the gas-phase reaction GeMe3I → GeMe2I + Me was studied in r2SCAN-D4//PBE0-D3(BJ), where its BDE_298 equals 300.0 kJ mol⁻¹. Within CCSD(T)//PBE0-D3(BJ), the gas-phase reaction SnF3Cl → SnF3 + Cl is found to have a BDE_298 of 350.0 kJ mol⁻¹. Within CCSD(T)//PBE0-D3(BJ), the gas-phase reaction Ge(iBu)Cl3 → GeCl3 + iBu is found to have a BDE_298 of 333.0 kJ mol⁻¹. Within CCSD(T)//PBE0-D3(BJ), the gas-phase reaction InH2 → InH + H (remark: not checked against measurements) is found to have a BDE_298 of 133.7 kJ mol⁻¹. Within PBE0-D3(BJ), the gas-phase reaction Zr(NMe2)4 → Zr(NMe2)3 + NMe2 (remark: not checked against measurements) is found to have a BDE_298 of 350.6 kJ mol⁻¹ and a reaction entropy at a temperature of 298 K and a pressure of 1 bar of 181 J/(mol K). Within ωB97M-V//PBE0-D3(BJ), the gas-phase reaction SiCl4(thf) → SiCl4 + THF (thf: tetrahydrofuran) (remark: not checked against measurements; a ligand is only loosely held) is found to have a BDE_298 of 15.7 kJ mol⁻¹, a ΔGr at 298 K and 1 bar of -25 kJ mol⁻¹, a ΔGr at 500 K and 1 bar of -56 kJ mol⁻¹ and a ΔGr at 700 K and 1 bar of -87 kJ mol⁻¹. the gas-phase reaction TeBr → Te + Br was studied in ωB97M-V//PBE0-D3(BJ) (remark: spin-orbit coupling is treated only roughly), where its BDE_298 equals 210.7 kJ mol⁻¹, its ΔGr at 298 K and 1 bar equals 183 kJ mol⁻¹, its ΔGr at 500 K and 1 bar equals 164 kJ mol⁻¹ and its ΔGr at 700 K and 1 bar equals 144 kJ mol⁻¹. the gas-phase reaction WF5(OH) → WF5 + OH was studied in ωB97M(2)//PBE0-D3(BJ) (remark: not checked against measurements), where its BDE_298 equals 405.0 kJ mol⁻¹. Within PBE0-D3(BJ), the gas-phase reaction InMe2(dmp) → InMe2 + dmp (dmp: 3-dimethylaminopropyl) (remark: not checked against measurements) is found to have a BDE_298 of 302.5 kJ mol⁻¹ and a reaction entropy at a temperature of 298 K and a pressure of 1 bar of 221 J/(mol K). Within ωB97M-V//PBE0-D3(BJ), the gas-phase reaction Ge(dmae)2 → Ge(dmae) + dmae (dmae: 2-dimethylaminoethoxo) (remark: not checked against measurements) is found to have a BDE_298 of 400.6 kJ mol⁻¹, a ΔGr at 298 K and 1 bar of 335 kJ mol⁻¹, a ΔGr at 500 K and 1 bar of 289 kJ mol⁻¹ and a ΔGr at 700 K and 1 bar of 243 kJ mol⁻¹. the gas-phase reaction Y(SiH3)3 → Y(SiH3)2 + SiH3 was studied in PBE0-D3(BJ) (remark: not checked against measurements), where its BDE_298 equals 229.0 kJ mol⁻¹ and its reaction entropy at a temperature of 298 K and a pressure of 1 bar equals 124 J/(mol K). the gas-phase reaction Ag(hfac)(PH3) → Ag(hfac) + PH3 (hfac: hexafluoroacetylacetonato) was studied in ωB97M-V//PBE0-D3(BJ) (remark: not checked against measurements), where its BDE_298 equals 112.6 kJ mol⁻¹, its ΔGr at 298 K and 1 bar equals 75 kJ mol⁻¹, its ΔGr at 500 K and 1 bar equals 48 kJ mol⁻¹ and its ΔGr at 700 K and 1 bar equals 20 kJ mol⁻¹. Within CCSD(T)//PBE0-D3(BJ), the gas-phase reaction TiEt(NMe2)3 → TiEt(NMe2)2 + NMe2 (remark: not checked against measurements) is found to have a BDE_298 of 364.1 kJ mol⁻¹. the gas-phase reaction BMe2(dmae) → BMe2 + dmae (dmae: 2-dimethylaminoethoxo) was studied in r2SCAN-D4//PBE0-D3(BJ) (remark: not checked against measurements), where its BDE_298 equals 519.2 kJ mol⁻¹. the gas-phase reaction Bi(SH)3 → Bi(SH)2 + SH was studied in PBE0-D3(BJ) (remark: not checked against measurements), where its BDE_298 equals 226.6 kJ mol⁻¹ and its reaction entropy at a temperature of 298 K and a pressure of 1 bar equals 145 J/(mol K). the gas-phase reaction PbBr3 → PbBr2 + Br was studied in PBE0-D3(BJ), where its BDE_298 equals 92.6 kJ mol⁻¹ and its reaction entropy at a temperature of 298 K and a pressure of 1 bar equals 121 J/(mol K).